AlRu (Pm$\bar{3}$m, No. 221), substitutional silicon on the aluminum site, CsCl structure, 108-atom host supercell
functional: r2SCAN
remark: not checked against measurements
site preference energy (by which it's more stable than Si on Ru's site, in the Ru-rich limit): 2.47 eV